Computed values

orthorhombic Ru2 Si3 W1 Zr3 (010) surface (space group Amm2, no. 38), 5.9 Å thick layer / PET-OMat-S (machine-learned potential) / surface formation energy: 2.3 J/m2